Computed values

When a surface Al atom (bonded to 3 O, and to Cl of the adsorbate; 0.4 Å above the adsorbate-free surface's top heavy atom; Al-O 1.69 to 1.84 Å, Al-adsorbate Cl 2.28 Å; one of 2 alike) beside the adsorbed product of the step SiCl3* → SiCl2* + Cl* (earlier: Si2Cl6 dissociates at its bond to SiCl3; SiCl3 = trichlorosilyl) on pristine α-Al2O3(0001) (areal coverage of 0.73 per square nanometer) is calculated with HSE06 ΔSCF on r2SCAN+rVV10 geometries (remark: its lab check passed, but had no case like this; the product may have lower forms), the aluminum 2p3/2 core-electron binding energy shift (ΔCEBE) from the same level in the substrate is 0.92 eV.

When an Al atom (in C2H6Al; bonded to 2 C, and to 2 P of the surface) of the adsorbed product of the step AlMe3 → AlMe2* + Me* on clean (110)-oriented InP surface (areal coverage of 0.68 per square nanometer) is calculated with r2SCAN ΔSCF on r2SCAN+rVV10 geometries (remark: not checked against measurements; the product may have lower forms), the core-level shift (CLS) of Al 2p3/2 relative to aluminum coordinated to 3 C in the free AlMe3 molecule is -1.36 eV, the ground-state (initial-state) contribution to the Al 2p3/2 binding-energy shift relative to Al bonded to 3 C in gaseous AlMe3 is 1.12 eV and the core-hole screening contribution to the Al 2p3/2 BE shift, referenced to Al bonded to 3 C in gaseous Al(CH3)3 is -2.48 eV.

We ran HSE06 ΔSCF on r2SCAN+rVV10 geometries on an Al atom (in AlBr; bonded to Br, and to 3 O of the surface) of the adsorbed product of the step O-H* + O-AlBr2* → (O)2AlBr* + HBr (earlier: AlBr3 monomer binds at O-H and loses Br as HBr) on amorphous SiO2 surface with OH at an areal density of 4.1 nm⁻² (areal coverage of 0.69 per square nanometer) (remark: not checked against measurements; one small patch, and a learned potential made the glass; the surface is metastable, as it has a lower form; the product may have lower forms) and found that its Al 2p3/2 BE shift from Al with 3 bonded Br neighbors in AlBr3 vapor is -1.39 eV.

When a surface Al atom (bonded to 3 N, and to O of the adsorbate; level with the adsorbate-free surface's top heavy atom; Al-N 1.83 to 1.94 Å, Al-adsorbate O 1.90 Å) beside intact adsorbed CoCp(CO)2 on clean (10-10)-oriented AlN surface (areal coverage of 1.08 per square nanometer) is calculated with PBEsol ΔSCF on r2SCAN+rVV10 geometries (remark: its lab check passed, but had no case like this), the aluminum 2p3/2 core-electron binding energy shift (ΔCEBE) from the same level in the substrate is 1.26 eV.

When an Al atom (in C4H10Al; bonded to 2 C, and to Cl of the surface) of reacted AlEt3 (split into C4H10AlCl (with Cl from the slab, with no bond to the surface) and C2H5 (on Si)) on Si0.5Ge0.5(100)-(2×1), with one Cl on each dimer atom (coverage 0.82 per nm²) is calculated with HSE06 ΔSCF on r2SCAN+rVV10 geometries (remark: not checked against measurements; one random arrangement of the alloy; other products may be lower), the Al 2p3/2 core-level shift relative to Al bonded to 3 C in gas-phase AlEt3 is -0.39 eV.

When an Al atom (in AlCl2; bonded to 2 Cl, and to 4 W of the surface) of the adsorbed product of the step AlCl3 → AlCl2* + Cl* on clean W(110) surface (areal coverage of 0.88 per square nanometer) is calculated with r2SCAN ΔSCF on r2SCAN+rVV10 geometries (remark: not checked against measurements; the product may have lower forms), the EB(Al 2p3/2) + Φ(adsorbate-free surface) − EB(Al 2p3/2 of Al bonded to 3 Cl in gas-phase AlCl3) is -4.74 eV, the aluminum 2p3/2 chemical shift (initial-state part, relative to aluminum bonded to 3 Cl in AlCl3 vapour, after adding the work function of the surface without adsorbates) is -1.33 eV and the final-state (FS) term of the Al 2p3/2 CLS (ref. Al bound to 3 Cl in AlCl3 gas, adsorbate-free surface WF added) is -3.41 eV.

When an Al atom (in C4H10Al; bonded to 2 C, and to 2 O of the surface) of the adsorbed product of the step O-H* + AlEt3 → O-AlEt2* + C2H6 on amorphous Ta2O5 with 4.7 OH per nm² (coverage 0.79 per nm²) is calculated with PBEsol ΔSCF on r2SCAN+rVV10 geometries (remark: not checked against measurements; one small patch, and a learned potential made the glass; the surface is metastable, as it has a lower form; the product may have lower forms), the Al 2p3/2 core-level shift relative to Al bonded to 3 C in gas-phase AlEt3 is -1.95 eV.

We ran r2SCAN ΔSCF on r2SCAN+rVV10 geometries on an Al atom (in C3H8AlO2; bonded to 2 O, and to 2 O of the surface) of the adsorbed product of the step O-AlMe(OiPr)* + H2O → O-Al(OH)(OiPr)* + CH4 (earlier: AlMe2(OiPr) monomer binds at O-H and loses Me as CH4) on hydroxylated m-HfO2(-111) with terminal and bridging OH coverages of 2.3 and 2.3 nm⁻² (areal coverage of 0.76 per square nanometer) (remark: not checked against measurements; the product may have lower forms) and found that its Al 2p3/2 core-level binding energy shift ΔEB referenced to Al bonded to O and 2 C in the free Al(CH3)2(OiPr) molecule is -0.47 eV, its initial-state part of the Al 2p3/2 shift (relative to Al bonded to O and 2 C in gaseous AlMe2(OiPr)) is 0.45 eV and its final-state effect on the Al 2p3/2 binding-energy shift with respect to Al bonded to O and 2 C in gaseous dimethylaluminum isopropoxide is -0.92 eV.

We ran r2SCAN ΔSCF on r2SCAN+rVV10 geometries on a surface Al atom (bonded to 6 Ru and 3 Al, and to C and 2 Co of the adsorbate; level with the adsorbate-free surface's top heavy atom) beside intact adsorbed dicobalt hexacarbonyl tert-butylacetylene on clean (110)-oriented RuAl surface (areal coverage of 1.00 per square nanometer) (remark: its lab check passed, but had no case like this; partly dissociated, with a bond stretched by over 18%; at best metastable, as a reacted form is lower) and found that its aluminum 2p3/2 core-electron binding energy shift (ΔCEBE) from the same level in the substrate is 0.49 eV, its initial-state contribution to the Al 2p3/2 core-level shift relative to the substrate peak is 0.46 eV and its Al 2p3/2 final-state shift vs. the substrate line is 0.03 eV.